{"compound": "Sr4AlIn3", "space_group": "Pm", "method": "PET-OMat-S (machine-learned potential)", "remark": "doubtful: the cell and its end members may not have kept one structure", "E_mix (ref. SrAl and SrIn, both R-3m) [meV per atom]": 27.79}